Simulation summary

When an inhibitor layer of ethanethiol (bound by EtSH → C2H5S* + ½ H2) on clean W(110) surface (lateral cell area: 1.48 nm²) is calculated with RPBE//r2SCAN+rVV10 (remark: r2SCAN+rVV10 missed its lab check on layers' densities and losses), the reaction energy per added molecule (from 0 to 0.7 per nm²) is -1.71 eV, the reaction energy per added molecule (from 0.7 to 1.3 per nm²) is -1.65 eV, the reaction energy per added molecule (from 1.3 to 2 per nm²) is -1.65 eV, the reaction energy per added molecule (from 2 to 2.7 per nm²) is -1.53 eV, the reaction energy per added molecule (from 2.7 to 4 per nm²) is -1.18 eV and the reaction energy per added molecule (from 4 to 4.7 per nm²) is -1.16 eV.
When an inhibitor layer of acetic acid (bound by AcOH + OH* → C2H3O2* + H2O) on amorphous HfO2 surface with an OH density of 6.7 nm⁻² (lateral cell area: 1.19 nm²) is calculated with ωB97M-V//r2SCAN+rVV10 (remark: r2SCAN+rVV10 missed its lab check on layers' densities and losses; one patch of a glass that a learned potential made), the reaction energy per added molecule (from 0 to 0.8 per nm²) is -0.49 eV, the reaction energy per added molecule (from 0.8 to 1.7 per nm²) is -0.58 eV, the reaction energy per added molecule (from 1.7 to 2.5 per nm²) is -0.61 eV, the reaction energy per added molecule (from 2.5 to 3.3 per nm²) is -0.59 eV, the reaction energy per added molecule (from 3.3 to 4.2 per nm²) is -0.69 eV and the reaction energy per added molecule (from 4.2 to 5 per nm²) is -0.14 eV.
We ran BEEF-vdW on rev-vdW-DF2 geometries on an ordered monolayer of the thiol C18H38S (R-SH → RS* + H*, R = octadecyl, H* on a surface anion) on bare wurtzite ZnO(10-10) (remark: not checked against measurements; a small difference, which magnifies errors) and found that its reaction energy per added molecule (on going from 2.98 to 3.98 per nm², negative if favourable) is -2.9 eV and its reaction energy per added molecule (on going from 3.98 to 4.47 per nm², negative if favourable) is -0.8 eV.
When an ordered monolayer of the carboxylic acid C9H18O2 (R-COOH → RCOO* + ½ H2, R = octyl) on bare Ru(0001) surface is calculated with rev-vdW-DF2 (remark: not checked against measurements; a small difference, which magnifies errors), the reaction energy per added molecule (on going from 3.97 to 4.54 per nm², negative if favourable) is -2.5 eV and the reaction energy per added molecule (on going from 4.54 to 5.29 per nm², negative if favourable) is -1.2 eV.
We ran r2SCAN+rVV10 on an inhibitor layer of (dimethylamino)dimethyl(3,3,3-trifluoropropyl)silane (bound by SiMe2(C2H4CF3)(NMe2) + H* → SiC5H10F3* + C2H7N) on methylated amorphous SiO2 (a model of SiOCH), with 2.8 Si-CH3 and 1.4 OH per nm² (1.45 nm² cell) (remark: this method missed its lab check on layers' densities and losses; another form might fill its gaps; one patch of a glass that a learned potential made; the slab may have a lower form) and found that its reaction energy per added molecule (from 0 to 0.7 per nm²) is -1.22 eV and its reaction energy per added molecule (from 0.7 to 1.4 per nm²) is 0.22 eV.
We ran BEEF-vdW on rev-vdW-DF2 geometries on an ordered monolayer of the amine C18H39N (R-NH2 → RNH2*, R = octadecyl) on pristine α-Al2O3(0001) (remark: not checked against measurements; a small difference, which magnifies errors) and found that its reaction energy per added molecule (on going from 2.56 to 3.41 per nm², negative if favourable) is -2.3 eV and its reaction energy per added molecule (on going from 3.41 to 5.11 per nm², negative if favourable) is -1.0 eV.
When an inhibitor layer of acetylacetone (enol) (bound by Hacac → C5H7O2* + H*) on amorphous WO3 with 4.1 OH/nm² (model of the native oxide on W) (lateral cell area: 1.46 nm²) is calculated with ωB97M-V//r2SCAN+rVV10 (remark: r2SCAN+rVV10 missed its lab check on layers' densities and losses; one more molecule would fit; one patch of a glass that a learned potential made; this layer may not form), the reaction energy per added molecule (from 0 to 0.7 per nm²) is -1.26 eV and the reaction energy per added molecule (from 0.7 to 1.4 per nm²) is -0.08 eV.
We ran BEEF-vdW on rev-vdW-DF2 geometries on an ordered monolayer of the phosphonic acid C2H7O3P (R-PO(OH)2 → RPO3H* + ½ H2, R = ethyl) on bare Co(0001) surface (remark: not checked against measurements; a small difference, which magnifies errors) and found that its reaction energy per added molecule (on going from 3.17 to 3.81 per nm², negative if favourable) is -0.7 eV and its reaction energy per added molecule (on going from 3.81 to 4.76 per nm², negative if favourable) is -1.5 eV.
We ran ωB97M-V//r2SCAN+rVV10 on an inhibitor layer of (3-aminopropyl)triethoxysilane (bound by APTES → SiC9H22NO3* + H*, opening a bond of the surface) on amorphous Si3N4 with 4.3 NH2 and 4.3 NH per nm² (1.16 nm² cell) (remark: r2SCAN+rVV10 missed its lab check on layers' densities and losses; one patch of a glass that a learned potential made; sensitive to the site; the slab has a lower form; this layer may not form) and found that its reaction energy per added molecule (from 0 to 0.9 per nm²) is -1.71 eV, its reaction energy per added molecule (from 0.9 to 1.7 per nm²) is -1.89 eV and its reaction energy per added molecule (from 1.7 to 2.6 per nm²) is -1.14 eV.
When an inhibitor layer of benzotriazole (bound by benzotriazole → C6H4N3* + ½ H2) on bare TiN(100) (1.78 nm² cell) is calculated with RPBE//r2SCAN+rVV10 (remark: r2SCAN+rVV10 missed its lab check on layers' densities and losses; its electronic state is in doubt), the reaction energy per added molecule (from 0 to 0.6 per nm²) is -1.11 eV, the reaction energy per added molecule (from 0.6 to 1.1 per nm²) is -0.84 eV, the reaction energy per added molecule (from 1.1 to 1.7 per nm²) is -0.92 eV, the reaction energy per added molecule (from 1.7 to 2.2 per nm²) is -0.66 eV, the reaction energy per added molecule (from 2.2 to 2.8 per nm²) is 0.26 eV and the reaction energy per added molecule (from 2.8 to 3.4 per nm²) is -1.45 eV.
We ran optB88-vdW on rev-vdW-DF2 geometries on an ordered monolayer of the carboxylic acid C13H10O2 (R-COOH → RCOO* + H*, R = biphenyl-4-yl, H* on a surface anion) on bare anatase TiO2(101) (remark: not checked against measurements; a small difference, which magnifies errors; at one density or more, protons moved, so the layer isn't quite the equation's product) and found that its reaction energy per added molecule (on going from 2.58 to 3.45 per nm², negative if favourable) is -2.5 eV and its reaction energy per added molecule (on going from 3.45 to 5.17 per nm², negative if favourable) is -1.0 eV.
We ran r2SCAN+rVV10 on an inhibitor layer of pyridine (bound by pyridine → C5H4N* + ½ H2) on clean Cu(111) surface (lateral cell area: 1.48 nm²) (remark: this method missed its lab check on layers' densities and losses; the full layer is unfavourable at 200 °C and 100 Pa) and found that its reaction energy per added molecule (from 4 to 4.7 per nm²) is -0.08 eV and its reaction energy per added molecule (from 4.7 to 5.4 per nm²) is 0.88 eV.